{"compound": "CsTe2O6", "space_group": "R-3m", "method": "DFT (r2SCAN)", "bulk elastic modulus [GPa]": 116}
{"compound": "B2 PdAl", "method": "DFT (r2SCAN)", "Bader volume averaged over Pd sites [Å³]": 21.8, "Bader volume averaged over Al sites [Å³]": 6.7}
{"compound": "Ti2FePd9", "space_group": "P4/mmm", "method": "DFT (r2SCAN)", "shortest Ti–Pd distance [Å]": 2.70, "nearest-neighbour spacing d(Pd–Pd) [Å]": 2.74, "shortest Fe–Pd distance [Å]": 2.75}
{"compound": "KH2PO4 (monobasic potassium phosphate)", "space_group": "P-1", "method": "DFT (r2SCAN)", "B/G": 1.91, "vl [km/s]": 4.57, "vt [km/s]": 2.54, "average sound speed v_avg [km/s]": 2.82, "Debye temperature [K]": 366, "minimum lattice thermal conductivity [W/m·K]": 1.0, "experiment": "KH2PO4 (I-42d): longitudinal speed of sound 5.5 km/s, Debye temperature 237 K (from elastic constants)"}
{"compound": "Mg2NiPt", "space_group": "Cmmm", "method": "DFT (r2SCAN)", "formation energy from the elements [eV per atom]": -0.50}
{"compound": "LaYRh4", "space_group": "F-43m", "method": "DFT (r2SCAN)", "lightness (L*)": 82, "CIELAB a*": 7, "CIELAB b* (+ yellow, − blue)": 5, "CIELAB chroma C*": 8}
{"compound": "SrGe2O5", "space_group": "C2/c", "method": "DFT (r2SCAN)", "principal EFG component Vzz at the Sr site [×10²¹ V/m²]": 11.4, "(Vxx − Vyy)/Vzz at the Sr site": 0.05, "Sr quadrupolar coupling constant CQ (absolute value) [MHz]": 83.7, "highest zero-field quadrupole resonance frequency of the Sr nuclei [MHz]": 14.0}
{"compound": "Co(OH)2 (cobalt dihydroxide)", "space_group": "C2/m", "method": "r2SCAN+U+rVV10", "energy above hull (E_hull) [meV per atom]": 0.0, "crystal density [g cm⁻³]": 3.91, "experiment": "Co(OH)2 (β, C6 type, P-3m1): density 3.81 g/cm³"}
{"compound": "La2Ag3Au4", "space_group": "Fmmm", "method": "DFT (r2SCAN)", "formation energy from the elements [eV per atom]": -0.53}
{"compound": "Rb3NaSe2", "space_group": "Ibam", "method": "r2SCAN+SOC", "energy separation of the spin-split valence bands [meV]": 0.00, "α (VB spin splitting) [eV Å]": 0.00, "spin splitting of the conduction band [meV]": 0.00, "k-linear conduction-band spin-splitting coefficient [eV Å]": 0.00}
{"compound": "AlVO4 (aluminium orthovanadate)", "space_group": "P2/c", "method": "DFT (r2SCAN)", "effective mass of electrons [m₀]": 2.80}
{"compound": "Ca3Ir2Ge3", "space_group": "Cmcm", "system": "193Ir Mössbauer spectrum", "method": "DFT (r2SCAN)", "δIS (Ir, rel. to Ir metal) [mm/s]": 0.66}
{"compound": "Au12In3Al", "space_group": "P4/mmm", "method": "DFT (r2SCAN)", "Au 5d partial density of states at the Fermi level per eV per Au atom": 0.097, "In 5s partial density of states at the Fermi level per eV per In atom": 0.13, "In 5p partial density of states at the Fermi level per eV per In atom": 0.44, "Al 3p partial density of states at the Fermi level per eV per Al atom": 0.45}
{"compound": "Sr2Pd4Zn3In", "space_group": "P-4m2", "method": "DFT (r2SCAN)", "width of the hyperbolic region [eV]": 0.00, "interband ε2 averaged over 800–2500 nm": 42}
{"compound": "Co4AgAl5", "space_group": "P4/mmm", "method": "DFT (r2SCAN)", "shortest Co–Al distance [Å]": 2.43, "shortest Ag–Al distance [Å]": 2.83}
{"compound": "C18H14Cl2N2Pt", "space_group": "C2/c", "method": "r2SCAN+rVV10", "principal EFG component Vzz at the N site [×10²¹ V/m²]": -3.24, "(Vxx − Vyy)/Vzz at the N site": 0.36, "N quadrupolar coupling constant CQ (absolute value) [MHz]": 1.60, "highest zero-field quadrupole resonance frequency of the N nuclei [MHz]": 1.34, "principal EFG component Vzz at the Cl site [×10²¹ V/m²]": 20.8, "(Vxx − Vyy)/Vzz at the Cl site": 0.12}